When ⅓ CN + ⅓ F + ⅓ P on the C face of 3C-SiC(111) at −1.5% strain is calculated with DFT-PBEsol (remark: counted from the hydrogen-terminated face), the surface stress change is -4.21 N/m.
When the 1:1:1 Cl/F/H-terminated diamond (111) surface (ε = +2%) is calculated with DFT-PBEsol (remark: counted from the hydrogen-terminated face), the surface stress change is -2.97 N/m.